Calculated properties

C<sub>23</sub>H<sub>27</sub>BrO<sub>4</sub> (P1, triclinic)
functional: r2SCAN+rVV10
bulk over shear modulus: 2.10
longitudinal sound speed: 3.59 km/s
transverse sound speed: 1.94 km/s
mean sound speed: 2.16 km/s
Debye temperature: 307 K
minimum lattice thermal conductivity: 0.94 W/(m K)